| Compound | Case | Functional | Remark | Mean length of the stretching bonds [Å] | Cartesian force constant between the bond's two atoms (along the bond) [eV/Å²] | Hydrogen-bond length from H to N [Å] |
|---|---|---|---|---|---|---|
| β-Si₃N₄(101̄0) with NH₂ and NH coverages of 4.5 and 4.5 nm⁻² | band of the N-H stretch of weakly hydrogen-bonded NH bonded to Hf and Si (one mode per cell) at the reacting site after the step N-H* + Hf(NMe2)4 → N-Hf(NMe2)3* + HNMe2, 1.3 nm² per periodic cell | r2SCAN+rVV10 | the product may have lower forms | 1.015 | 40.2 | 2.28 |